Simulation summary

monoclinic intermetallic Ba2In2Sn3 (space group C2/m, #12)
functional: r²SCAN
plasma frequency: 3.42 eV
rms Fermi velocity: 6.25 ×10⁵ m/s
resistivity times mean free path: 28.9 ×10⁻¹⁶ Ω m²
lowest plasma frequency: 2.46 eV
highest plasma frequency: 4.32 eV
resistivity times mean free path along best axis: 19.4 ×10⁻¹⁶ Ω m²